HfFe5B2 (hafnium iron boride) [Immm] by MS-B86bl -> net moment 1.25 μB/atom